Computed values

When (2,4-dimethylpentadienyl)(ethylcyclopentadienyl)ruthenium adsorbed on bare RuAl(110) (adsorbed without dissociation, 1.00/nm²) is calculated with r²SCAN+rVV10 (remark: partly dissociated, with a bond stretched by over 18%), the deformation energy of the surface is 0.74 eV, the deformation energy of the adsorbate is 5.99 eV and the interaction energy of the deformed adsorbate and surface is -9.66 eV.

We ran r²SCAN+rVV10 on Pt(MeCp)Me3 adsorbed on bare Ni(111) (coverage 1.20 per nm², intact) (remark: partly dissociated, with a bond stretched by over 18%) and found that its deformation energy of the surface is 0.24 eV, its deformation energy of the adsorbate is 4.52 eV, its interaction energy of the deformed adsorbate and surface is -6.69 eV and its nonlocal dispersion term of the adsorption energy is -1.17 eV.

We ran r²SCAN+rVV10 on CoCp(CO)2 on the adsorbate-free Pt(111) surface (adsorbed without dissociation, 0.94/nm²) (remark: the program warned about an electronic state) and found that its deformation energy of the surface is 0.29 eV, its deformation energy of the adsorbate is 2.14 eV, its interaction energy of the deformed adsorbate and surface is -5.59 eV and its nonlocal dispersion term of the adsorption energy is -0.85 eV.

When BCl3 on GaAs(110) where each outermost Ga holds one OH and each outermost As holds one H (adsorbed without dissociation, 0.74/nm²) is calculated with r²SCAN+rVV10 (remark: the surface is metastable, as it has a lower form; at best metastable, as a reacted form is lower in r2SCAN+rVV10), the deformation energy of the surface is 0.55 eV, the deformation energy of the adsorbate is 1.63 eV, the interaction energy of the deformed adsorbate and surface is -3.95 eV, the nonlocal dispersion term of the adsorption energy is -0.32 eV, the zero-point energy change on adsorption is 0.03 eV and the highest harmonic wavenumber of the adsorbate is 930 cm-1.

When InMe3 adsorbed on graphite(0001) (adsorbed without dissociation, 0.77/nm²) is calculated with r²SCAN+rVV10, the deformation energy of the surface is 0.00 eV, the deformation energy of the adsorbate is 0.02 eV, the interaction energy of the deformed adsorbate and surface is -0.65 eV and the nonlocal dispersion term of the adsorption energy is -0.41 eV.

We ran r²SCAN+rVV10 on NO/Cu(100), clean surface (adsorbed without dissociation, 0.99/nm²) and found that its deformation energy of the surface is 0.07 eV, its deformation energy of the adsorbate is 0.29 eV, its interaction energy of the deformed adsorbate and surface is -1.88 eV, its nonlocal dispersion term of the adsorption energy is -0.16 eV, its zero-point energy change on adsorption is 0.04 eV and its highest harmonic wavenumber of the adsorbate is 1350 cm-1.

We ran r²SCAN+rVV10 on SiMe3Cl adsorbed on a free monolayer of MoSe2 (coverage 0.66 per nm², intact) and found that its deformation energy of the surface is 0.00 eV, its deformation energy of the adsorbate is 0.00 eV, its interaction energy of the deformed adsorbate and surface is -0.37 eV and its nonlocal dispersion term of the adsorption energy is -0.29 eV.

We ran r²SCAN+rVV10 on tricarbonyl(1,3-cyclohexadiene)ruthenium adsorbed on bare W(110) (adsorbed without dissociation, 0.88/nm²) (remark: partly dissociated, with a bond stretched by over 18%) and found that its deformation energy of the surface is 0.63 eV, its deformation energy of the adsorbate is 7.40 eV and its interaction energy of the deformed adsorbate and surface is -14.04 eV.

When HNMe2 adsorbed on fluorinated bixbyite In2O3(111), with 10.1 F per nm² (adsorbed without dissociation, 0.56/nm²) is calculated with r²SCAN+rVV10 (remark: one of several forms of this termination), the deformation energy of the surface is 0.42 eV, the deformation energy of the adsorbate is 0.06 eV, the interaction energy of the deformed adsorbate and surface is -2.29 eV and the nonlocal dispersion term of the adsorption energy is -0.31 eV.

We ran r²SCAN+rVV10 on EtOH adsorbed on AlN(10-10), with one NH2 on each top Al and one H on each top N (coverage 1.08 per nm², intact) and found that its deformation energy of the surface is 0.22 eV, its deformation energy of the adsorbate is 0.07 eV, its interaction energy of the deformed adsorbate and surface is -0.94 eV and its nonlocal dispersion term of the adsorption energy is -0.21 eV.

When ZnEt2 adsorbed on fluorinated bixbyite Y2O3(111), with 9.3 F per nm² (adsorbed without dissociation, 0.52/nm²) is calculated with r²SCAN+rVV10 (remark: one of several forms of this termination), the deformation energy of the surface is 0.17 eV, the deformation energy of the adsorbate is 0.44 eV, the interaction energy of the deformed adsorbate and surface is -1.63 eV and the nonlocal dispersion term of the adsorption energy is -0.39 eV.

We ran r²SCAN+rVV10 on OH on the clean TiO2-terminated tetragonal SrTiO3(001) surface (adsorbed without dissociation, 0.83/nm²) (remark: a self-trapped state could be lower; the gap nearly closes, so it's sensitive to the cell and method; the real surface's reconstruction is left out) and found that its deformation energy of the surface is 1.29 eV, its deformation energy of the adsorbate is 0.01 eV, its interaction energy of the deformed adsorbate and surface is -3.35 eV, its nonlocal dispersion term of the adsorption energy is -0.08 eV, its zero-point energy change on adsorption is 0.11 eV and its highest harmonic wavenumber of the adsorbate is 3856 cm-1.